Calculated properties

Zn3SeTe2 in P-3m1 was studied in SevenNet-l3i5 (machine-learned potential), where its formation energy per atom equals -0.2 eV atom⁻¹.